First-principles data

Compound & System & Method & Remark & Transition-state level on the energy profile, with the gas-phase reactant as zero [eV] \\
\hline
*CH$_3$OH → *CH$_3$O + *H on CO*-precovered Ru(0001), 5.9 CO* nm⁻² & 1.02 nm² cell & rev-vdW-DF2 & this method missed its lab check on clean surfaces' barriers; any barrier to entering the layer is left out & -0.08 \\